Calculated properties

At the WC level, InSc<sub>2</sub>Al<sub>4</sub>N<sub>7</sub> in R3m (on the lattice of InGa2Al4N7) shows a calculated band gap of 1.72 eV. According to r2SCAN meta-GGA, TiCo4Pt3 in I4/mmm (at 9 GPa) (remark: doubtful) has a volume of 12.8 Å³/atom. At the PET-OMat-S (machine-learned potential) level, Ta<sub>2</sub>HfVC<sub>3</sub> in Cm shows a volume of 12.4 Å³/atom. At the N12-SX level, C<sub>14</sub>H<sub>24</sub>N<sub>2</sub>NiO<sub>15</sub>P<sub>4</sub> in C2/c (+2% biaxial strain in the (001) plane) shows a largest spin moment on one atom of 1.703 μB.